When calcium copper arsenide (CaCuAs) (P6_3/mmc) is calculated with r2SCAN, the mean Bader basin volume V_Bader of Ca is 13.6 Å3, the mean Bader basin volume V_Bader of Cu is 17.2 Å3 and the mean Bader basin volume V_Bader of As is 28.6 Å3.

When magnesium iridium germanide (MgIr2Ge) (Fm-3m) is calculated with r2SCAN, the absorptive part of the interband relative permittivity at 0.5 eV is 51, the absorptive part of the interband relative permittivity at 0.75 eV is 53, the absorptive part of the interband relative permittivity at 1 eV is 37, the absorptive part of the interband relative permittivity at 1.25 eV is 32, the absorptive part of the interband relative permittivity at 1.5 eV is 26 and the absorptive part of the interband relative permittivity at 2 eV is 18.

We ran r2SCAN on the Sc-Zr-Al compound Sc2Zr3Al3 (Pm) and found that its density of states at the Fermi level is 0.60 per eV per atom.

We ran r2SCAN on Ni6Nb7 μ phase and found that its distance between nearest nickel atoms is 2.41 Å, its minimum niobium–nickel bond distance d_min is 2.55 Å and its distance between nearest niobium atoms is 2.61 Å.